Simulation summary

## hydroxylated monoclinic HfO2(001), with 7.6 bridging OH per nm², then modified (OH replaced by Cl: 0.9 per nm²), recoil ejection of Cl from the surface, kick along the outward normal to the Cl atom, which has 2 Cl-Hf bonds to the surface and is outermost, 1.06 nm² cell at 0 K, one trajectory after a recoil of 6.525 eV
r²SCAN molecular dynamics results
force pulling the Cl back (at 8.8 fs): 1.73 eV/Å
force pulling the Cl back (at 17.8 fs): 1.80 eV/Å
force pulling the Cl back (at 28.3 fs): 1.43 eV/Å
force pulling the Cl back (at 38.8 fs): 1.10 eV/Å
force pulling the Cl back (at 50.8 fs): 0.82 eV/Å
force pulling the Cl back (at 62.8 fs): 0.59 eV/Å